monoclinic hafnium oxide, Si_Hf–In_Hf, ground-state structure at each charge state q
functional: r²SCAN
remark: not checked against measurements
algebraically smallest eigenvalue of P_ij, the elastic dipole tensor, in the -1 charge state with E_F at the valence-band edge (positive if the crystal expands): -13.2 eV
second-largest principal value of the elastic dipole tensor P_ij at q = -1 with the Fermi level at the valence band edge (positive sign for expansion): 7.3 eV
largest eigenvalue of the defect force-dipole tensor at charge -1, with the Fermi level at the valence band edge (positive when the defect expands the lattice): 12.7 eV

cubic Y2O3 (Ia-3), Hf on Y's site next to interstitial O, in its lowest form at each charge
functional: DD-r²SCAN
remark: the supercell may bias an open shell's anisotropy; unreliable, as a carrier is only weakly bound; not checked against measurements
algebraically smallest eigenvalue of P_ij, the elastic dipole tensor, in the -2 charge state with E_F at the valence-band edge (positive if the crystal expands): 0.8 eV
second-largest principal value of the elastic dipole tensor P_ij at q = -2 with the Fermi level at the valence band edge (positive sign for expansion): 4.5 eV
largest eigenvalue of the defect force-dipole tensor at charge -2, with the Fermi level at the valence band edge (positive when the defect expands the lattice): 5.1 eV

α-Al2O3 (R-3c), Ca on Al's site next to Zr on Al's site, in its lowest form at each charge
functional: DD-r²SCAN
remark: the supercell may bias an open shell's anisotropy; not checked against measurements
algebraically smallest eigenvalue of P_ij, the elastic dipole tensor, in the +1 charge state with E_F at the valence-band edge (positive if the crystal expands): 38.1 eV
second-largest principal value of the elastic dipole tensor P_ij at q = +1 with the Fermi level at the valence band edge (positive sign for expansion): 38.3 eV
largest eigenvalue of the defect force-dipole tensor at charge +1, with the Fermi level at the valence band edge (positive when the defect expands the lattice): 43.6 eV

rhombohedral LaAlO3 (R-3c), Mg on Al's site next to a vacancy of O, in its lowest form at each charge
functional: DD-r²SCAN
remark: rough, as the host's stress is far from linear; not checked against measurements
algebraically smallest eigenvalue of P_ij, the elastic dipole tensor, in the +1 charge state with E_F at the valence-band edge (positive if the crystal expands): 4.1 eV
second-largest principal value of the elastic dipole tensor P_ij at q = +1 with the Fermi level at the valence band edge (positive sign for expansion): 5.7 eV
largest eigenvalue of the defect force-dipole tensor at charge +1, with the Fermi level at the valence band edge (positive when the defect expands the lattice): 8.3 eV